Computed values

Formula; System; Functional; Remark; Result
reaction MoH2Cp2* → MoH2(cyclo[CCHCHCHCH])(Cp)* + H* on Mo(321); -; rev-vdW-DF2; "this method missed its lab check; an adsorbate's ring lies on the surface, and has nearly left its metal; it probably has a faster way to split"; activation energy (Ea) relative to the adsorbed reactant state 0.39 eV
the reaction Ru(cymene)(tmm)* → Ru(cymene)* + tmm* on Ru(0001) precovered with 5.0 O per nm²; 1.59 nm² cell, cymene: p-cymene, tmm: trimethylenemethane; rev-vdW-DF2; "this method missed its lab check on clean surfaces' barriers; the path may rise further; only an estimate, as no saddle converged"; activation energy (Ea) relative to the adsorbed reactant state 1.32 eV
surface step Rh(acac)3* → Rh(CH3C(O)CHC(CH2)O)(acac)2* + H* on a slab of Rh(211) carrying 0.6 preadsorbed CH3 per nm²; 1.78 nm² cell, acac: acetylacetonate; rev-vdW-DF2; this method missed its lab check on clean surfaces' barriers; "activation energy (Ea) relative to the adsorbed reactant state 0.43 eV; change in transition-state energy from the clean surface, with both energies relative to the gas 0.03 eV"
the reaction Ir(C2H4)2(acac)* → Ir(CH3C(O)CC(CH3)O)(C2H4)2* + H* on Ir(211) precovered with 2.2 Si per nm²; 1.82 nm² cell, acac: acetylacetonate; r2SCAN+rVV10//rev-vdW-DF2; "the same calculation in rev-vdW-DF2 missed its lab check on clean surfaces' barriers; an adsorbed state may be short-lived"; activation energy (Ea) relative to the adsorbed reactant state 0.54 eV
the reaction Al(CH3)F2* → AlF2* + CH3* on Al-terminated D023-ZrAl3(110); -; rev-vdW-DF2; "this method missed its lab check; the top lies below the separated reactants or products"; "activation energy (Ea) relative to the adsorbed reactant state 0.43 eV; transition-state energy relative to the gas-phase reactant -1.56 eV"
dissociation of Al(CH3CH(CH2)CH3)2Cl* into Al(CH3CH(CH2)CH3)2* and Cl* on Al/Ru-terminated RuAl(110); -; RPBE//rev-vdW-DF2; -; "activation energy (Ea) relative to the adsorbed reactant state 0.37 eV; transition-state energy relative to the gas-phase reactant -0.17 eV"
AlCl2I* dissociating to AlCl2* + I* on Al/Cu-terminated η2-CuAl(001) (b < c < a); -; r2SCAN+rVV10//rev-vdW-DF2; the same calculation in rev-vdW-DF2 missed its lab check; "activation energy (Ea) relative to the adsorbed reactant state 0.46 eV; transition-state energy relative to the gas-phase reactant -1.96 eV"
reaction Co(tmeda)Cl2* → Co(CH3N(CH2)CH2CH2N(CH3)CH3)Cl2* + H* on Co/Si-terminated CoSi(100) precovered with 3.8 I per nm²; 1.56 nm² cell, tmeda: tetramethylethylenediamine; rev-vdW-DF2; "this method missed its lab check on clean surfaces' barriers; the search may have missed a lower arrangement of the layer"; activation energy (Ea) relative to the adsorbed reactant state 1.34 eV
cleavage of adsorbed SiICH3 into adsorbed SiCH3 and one I adatom on the Si-terminated (021) face of TiSi2 in the C49 structure (lattice constants ordered a < c < b); -; optB88-vdW//rev-vdW-DF2; "the same calculation in rev-vdW-DF2 missed its lab check; only an estimate, as no saddle converged"; activation energy (Ea) relative to the adsorbed reactant state 0.19 eV
MoI4* dissociation into MoI3* and I* on the Si-terminated (112) surface of tetragonal MoSi2 with 7.3 preadsorbed H atoms per nm²; supercell area of 1.24 nm²; rev-vdW-DF2; "this method missed its lab check on clean surfaces' barriers; the surface itself rearranges; the layer rearranges into a higher form than its reference, and a lower one may exist; it may split as it lands"; activation energy (Ea) relative to the adsorbed reactant state 0.15 eV
AlH(CH3)2* → AlH(CH3)* + CH3* over Al3Sc(111) terminated by Al and Sc, acac precoverage 2.5 nm⁻²; 2.03 nm² cell, acac: acetylacetonate; r2SCAN+rVV10//rev-vdW-DF2; the same calculation in rev-vdW-DF2 missed its lab check on clean surfaces' barriers; "activation energy (Ea) relative to the adsorbed reactant state 0.39 eV; transition-state energy relative to the separately adsorbed products 1.05 eV; transition-state energy relative to the gas-phase reactant -0.88 eV"
the reaction SiBr2* → SiBr* + Br* on Si-terminated HfSi(210) (axes b < c < a); -; optB88-vdW//rev-vdW-DF2; the same calculation in rev-vdW-DF2 missed its lab check; "activation energy (Ea) relative to the adsorbed reactant state 0.07 eV; transition-state energy relative to the gas-phase reactant -2.79 eV"